DFT results

With r2SCAN meta-GGA, we obtain for NbGdO4(001) [P2/c] (10.6 Å film) an IP of 7.37 eV.
Calculations on Ni3B2 [C2/m] with PBEsol+DMFT yield a largest paramagnetic-state d-shell local moment at long times of 0.046 Bohr magnetons, a largest unscreened (instantaneous) d-shell local moment of 1.058 Bohr magnetons and an effective mass enhancement of 1.245.
With HSE06 hybrid DFT, we obtain for Os2GdSi2(100) [I4/mmm] (6.2 Å film) a WF of 4.44 eV.
Calculations on ZnNa2PH [P21/m] with HSE06 hybrid DFT yield a theoretical bandgap of 2.21 eV.